Q: What does GGA-PBEsol give for CrFe (Pm-3m) (1 + 1 superlattice)?
A: The E_VRH is 155.2 GPa and the Hill-averaged Poisson ratio is 0.398.